low-density amorphous InGaZnO₄ (4.75 g/cm³), Ga atom (bonded to 4 O; 3.56 Å from the defect) at interstitial H (charge -1; as a hydroxyl; nearest metals Zn at 2.5 Å, Zn at 2.5 Å, Zn at 3.2 Å, Ga at 3.6 Å and In at 3.6 Å); HSE06 on r²SCAN geometries (remark: such values missed their lab check; a learned potential made the glass; metals trap two of the electrons, and in HSE06 such forms are almost never as stable as charge +1; the sign means little, as η is near 1); C_Q(⁷¹Ga): -14.5 MHz